First-principles data

a-InGaZnO (In:Ga:Zn = 1:2:1), O atom (neighbours Zn at 1.96 Å (which has 5 O), In at 2.06 Å (4 O), In at 2.10 Å (6 O); 3.04 Å from the defect) at an O vacancy holding one H (charge 0; as H on metal; the missing O was bonded to 2 In and 1 Ga; nearest metals Zn at 1.7 Å, Ga at 1.9 Å, In at 2.4 Å, In at 2.5 Å and In at 3.8 Å) by HSE06 on r²SCAN geometries (remark: a learned potential made the glass; it may ionize in a larger cell; this form is never the stable one in HSE06) → atomic s spin population ρ$_{s}$ in the PAW sphere 0.002 electrons, n$_{p}$↑ − n$_{p}$↓ within the atomic PAW sphere 0.028 electrons
silicon (amorphous, hydrogenated, 10 at.% H, cell formula H$_{12}$Si$_{108}$), reaction Si-Si + H2O → Si-OH + H-Si of one molecule with one Si-Si bond, mean from a sample of 3 typical bonds by r²SCAN on r²SCAN+rVV10 geometries (remark: barely checked against measurements; a learned potential made the glass; some cells of the glass have a lower form; probably about 0.2 eV too low, to judge by coupled cluster on molecules; many such bonds gave no path; at some sites a higher saddle may lie on the way) → energy of the transition state with respect to the separated reactants (free molecule and glass) 2.43 eV